We ran r2SCAN+rVV10 on a surface O atom (bonded to 2 Hf, and to Hf of the adsorbate; 2.0 Å below the adsorbate-free surface's top heavy atom) beside the adsorbed product of the step O-H* + O-HfCl3* → (O)2HfCl2* + HCl (earlier: HfCl4 binds at O-H and loses Cl as HCl) on a-HfO2 functionalized with OH at 6.7 groups/nm² (coverage 0.84 per nm²) (remark: one small patch, and a learned potential made the glass; the product may have lower forms) and found that its shortest bond length O-Hf is 2.01 Å, its longest bond length O-Hf is 2.04 Å and its bond length O-Hf (to the adsorbate) is 2.24 Å.